When the reaction O-H* + SiHCl3 → O-SiCl3* + H2 (first ligand exchange) on hydroxylated α-cristobalite SiO<sub>2</sub>(101) (single silanols, 4.9 OH/nm²) (simulation box cross-sectional area: 1.63 nm2) is calculated with HSE06-D3(BJ)//r2SCAN+rVV10 with a ωB97M-V cluster correction (remark: not checked against measurements), the reactant adsorption energy (negative if bound) is -0.51 eV, the ΔE<sub>rxn</sub> (separated reactants → separated products) is -1.33 eV, the reaction energy from isolated reactants to adsorbed products (before desorption) is -1.39 eV and the desorption energy of the gas-phase product is 0.06 eV.
We ran r2SCAN+rVV10 on the etch step (*Si)2(*SiCl)SiCl + H2O(g) → (*Si)2SiCl(OH) + *SiHCl (H2O breaking the Si-Si dimer bond) on dimerized Si(100)-(2×1) with one terminal Si-Cl bond per dimer atom (simulation box with 1.18 nm² in-plane area) (remark: not checked against measurements) and found that its reactant adsorption energy (negative if bound) is -0.17 eV and its E(product) − E(separated reactants) is -0.28 eV.